Task: estimate the RPBE on rescaled rev-vdW-DF2 geometries result for a layer of atomic F on the Ru/Si-terminated CsCl-type RuSi(110) surface (F at a coverage of 9.6 × 10¹⁸ atoms m⁻²) (remark: the same calculation in rev-vdW-DF2 missed its lab check on pure metals; metastable, as a structure with another adatom moved lies lower).
Answer: mean adsorption energy per F atom (F taken from gaseous HF minus ½ H2, negative if exothermic) -0.40 eV